First-principles data

| Crystal | Symmetry | Case | Method | Result |
|---|---|---|---|---|
| Sn2SeTe | R-3m, No. 166 | In substituting for Sn (In_{Sn}), 1 in 14 | PBEsol | lattice constant a 4.326 Å; lattice constant c 20.97 Å; mean distance from the doped site to its 6 nearest neighbours 3.044 Å; change in volume per atom -0.489 % |
| PtIr | Pmmn, No. 59 | - | PBEsol | lattice constant a 2.747 Å; lattice constant b 3.857 Å; lattice constant c 5.489 Å |